Calculated properties

Task: estimate the PBEsol result for the (010) surface of TiCoSi in Pnma (5.5 Å film).
Answer: average nearest-neighbor distance 2.342 Å, z_max − z_min of the slab's atomic positions 3.876 Å and minimum nearest-neighbour distance 2.270 Å

Task: estimate the PBEsol result for AgInGe2O6 in R-3 (remark: without LO-TO splitting).
Answer: highest optical phonon frequency at Γ 589 cm⁻¹

Task: estimate the PBE0 result for a neutral S vacancy in PbSnSTe in R3m (28-atom cell).
Answer: calculated ε(lowest unoccupied) − ε(highest occupied) 0.996 eV

Task: estimate the PBEsol result for a (001) slab of RuSbS in P21/c (5.7 Å thick).
Answer: average nearest-neighbor distance 2.380 Å, z_max − z_min of the slab's atomic positions 3.978 Å and minimum nearest-neighbour distance 2.279 Å

Q: What does PBE+D3(BJ) give for TiMo3Te8 in Pm?
A: The E_f is -0.33 eV atom⁻¹.

Q: What does PET-OMAD-S (machine-learned potential) give for a neutral interstitial Li atom in CdHg2ZnS4 in Amm2 (32-atom supercell, elemental reference states)?
A: The formation energy is -1.19 eV.

Q: What does PBE+D3(BJ) give for InAlS3 in Cm?
A: The mean interlayer d-spacing is 8.936 Å.

Task: estimate the PBE result for a (100) film of MnP (≈8 Å thick, P → As substitution at the outermost P sites).
Answer: magnetic moment 1.17 Bohr magnetons per atom

Task: estimate the HSE06@PBE result for the (11-20) surface of w-BN in P63mc (3.8 Å film).
Answer: calculated electronic band gap 3.57 eV
In experiments on bulk BN (hexagonal, P63/mmc), the band gap is 6.4 eV (approximate).

Task: estimate the PBEsol result for Na2Zn3Te4 in P-43m.
Answer: incompressibility 33 GPa

Task: estimate the r2SCAN+D3(BJ) result for BiSbSe2Te in R3m.
Answer: E_f -0.27 eV atom⁻¹

Task: estimate the PBE result for the (10-10) surface of ScHf3 in P63/mmc (11.1 Å film).
Answer: surface energy 1.65 J/m2

Q: What does revTPSS give for a (001) film of MgO (≈8 Å thick, Mg → Zn substitution at the outermost Mg sites)?
A: The E_vac − E_CBM is 3.44 eV.

Q: What does PW91 give for a (11-20) slab of InAlPSb in R3m (10.8 Å thick) (remark: doubtful: it includes the strain energy of another functional's geometry)?
A: The surface energy is 0.58 J/m2.

Q: What does r2SCAN give for Ba at the Sr position in SrNb3O6 in R3m (sublattice concentration 1/7)?
A: The substitutional energy is 0.15 eV.

Q: What does PBE give for a neutral vacancy (site 4 of 4) in Si in C2/m (48-atom supercell, elemental reference states) (remark: doubtful)?
A: The formation energy is 2.87 eV.

Q: What does r2SCAN give for a (001) slab of rutile-type CaBr2 (6.6 Å thick)?
A: The surface energy is 0.40 J/m2.

Task: estimate the PBEsol result for a (0001) slab of W2Mo5 in R-3m (6.3 Å thick).
Answer: E_vac − E_F 3.99 eV

Task: estimate the PBE0@PBE result for a sheet of In4TeSe2S.
Answer: calculated electronic band gap 2.83 eV

Q: What does PBE give for Mg substituting for Zn (next to 3 S and 1 Se) in Zn2SSe in P3m1 (under +3% of biaxial strain in the (0001) plane, 1 in 18)?
A: The lattice parameter along the a axis is 4.067 Å, the length of lattice vector c is 6.396 Å, the average distance from the impurity site to the 4 nearest atoms is 2.537 Å and the change in average atomic volume is 0.219 %.

Task: estimate the PBEsol result for the (110) surface of θ-Al2O3 in C2/m (5.7 Å film).
Answer: E_vac − E_CBM 3.52 eV
In experiments on Al2O3 (amorphous), the electron affinity is 3 eV.

Task: estimate the PBEsol result for Al5P2As3 in I-4m2.
Answer: hole effective mass (harmonic mean over directions) 0.295 m₀, Hill-averaged shear modulus G_H 41.82 GPa, Hill Young's modulus E_H 106.4 GPa, C11 142.3 GPa and C12 32.86 GPa

Task: estimate the PBE result for a neutral Ru-site vacancy in TiTaRu2 in Fm-3m (32-atom supercell, elemental reference states).
Answer: formation energy 1.47 eV

Q: What does SevenNet-0 (machine-learned potential) give for a neutral N-site vacancy (site 2 of 8) in GeSi5N8 in Pm (28-atom supercell, elemental reference states)?
A: The formation energy is 5.32 eV.

Q: What does PBE give for a (10-10) slab of TaNb2C3 in P-3m1 (5.5 Å thick)?
A: The surface energy is 3.14 J/m2.

Q: What does PBEsol give for RhAuPb4 in I422?
A: The lattice parameter along the a axis is 6.955 Å, the length of lattice vector c is 5.770 Å, the density is 13.43 g/cc, the average nearest-neighbor distance is 2.951 Å and the minimum nearest-neighbour distance is 2.885 Å.

Task: estimate the HSE06@PBE result for a sheet of Ga2TeSe in P3m1 (1-layer slab) (remark: doubtful).
Answer: E_vac − E_CBM 3.88 eV

Q: What does PBEsol give for In2AlGaO6 in R3?
A: The density is 6.587 g/cc, the average nearest-neighbor distance is 1.958 Å, the lattice parameter along the a axis is 5.209 Å, the length of lattice vector c is 13.59 Å, the mean Al–neighbor distance (6 nearest neighbors) is 1.943 Å and the mean Ga–neighbor distance (6 nearest neighbors) is 2.021 Å.

Task: estimate the HSE06@PBE result for the (100) surface of CsCNS in Pnma (7.9 Å film).
Answer: calculated electronic band gap 5.04 eV

Q: What does PBE+D3(BJ) give for Sn2S3Te in Ima2?
A: The calculated electronic band gap is 0.00 eV.

Task: estimate the LDA result for a (010) slab of InAl2GaAs3Sb in Cm (8.3 Å thick).
Answer: calculated electronic band gap 1.06 eV

Q: What does PBEsol give for a (001) slab of B20 CoSi (6.6 Å thick)?
A: The E_vac − E_F is 4.63 eV.
Experiment gives CoSi (P213) a work function of 4.87 eV (polycrystal).